First-principles data

| formula | symmetry | system | method | remark | result |
|---|---|---|---|---|---|
| bare (010) surface of NiSi (space group Pnma, b < a and b < c) | - | P atom (bonded to 3 H, and to Ni of the surface) of intact adsorbed PH3, surface coverage 0.89 nm⁻² | PBEsol ΔSCF on r2SCAN+rVV10 geometries | not checked against measurements; the thin slab distorts; the surface is metastable, as it has a lower form; at best metastable, as a reacted form is lower | core-level P 2p3/2 binding-energy shift (relative to P bonded to 3 H in gaseous PH3, after adding the adsorbate-free surface's work function) -1.52 eV |
| polar orthorhombic (Pca21) Hf0.5Zr0.5O2 with Ga on 6.25% of the cation sites and compensating vacancies on 1.56% of the O sites | - | εxx = εyy = +3% referred to the polar phase's (111) plane, this phase's own lowest-energy orientation, one SQS realization, Hf15Zr15Ga2O63 | PBEsol | not checked against measurements; the best-oriented polar phase is strongly distorted | energy relative to the monoclinic film 45.3 meV per formula unit |
| glassy LaAlO3 | - | reaction La-O + H2O → La-OH + H-O of one molecule with one La-O bond, at one typical 2.67 Å bond of the attacked LaO7 unit, leaving-group O attached to 1 Al and 3 La, its other bonds at 100°, 102° and 103° to this one | PBE0-D3(BJ) on r2SCAN+rVV10 geometries | the same calculation in r2SCAN+rVV10 missed its lab check on reaction energies; a learned potential made the glass; other bonds change too; the search is unsure in glasses with a metal; the molecule falls apart with no barrier; includes a lasting rearrangement of the glass | reaction energy (from the free gas and the empty glass, negative if favourable) -0.23 eV |
| 3C-SiC | F-43m | B on C's site next to N on C's site, in its lowest form at each charge | HSE06 | not checked against measurements | lowest principal value of the elastic dipole (positive if it expands the crystal) (charge +1, Fermi level at the valence band top) -3.3 eV; middle principal value of the elastic dipole (positive if it expands the crystal) (charge +1, Fermi level at the valence band top) 5.6 eV; highest principal value of the elastic dipole (positive if it expands the crystal) (charge +1, Fermi level at the valence band top) 5.9 eV |